Computed values

[GGA-PBEsol] Ga3Al4As7 (I-4m2, tetragonal): elastic constant C13 = 52.21 GPa, elastic constant C33 = 108.3 GPa, elastic constant C44 = 52.52 GPa, Poisson's ratio (Hill average) = 0.258, Vickers hardness (empirical estimate) = 6.191 GPa, longitudinal speed of sound in a polycrystal = 5.354 km/s
[r²SCAN] NiSnF6 (R-3, rhombohedral): largest spin moment on one atom = 1.773 μB
[WC] half-Heusler YNiBi (F-43m), at 2 GPa (remark: doubtful: the gap is so narrow that the bands may be inverted): electron effective mass = 0.70 electron masses
[MN15-L] Zn2Sn2P3As (C2, monoclinic): calculated band gap = 1.31 eV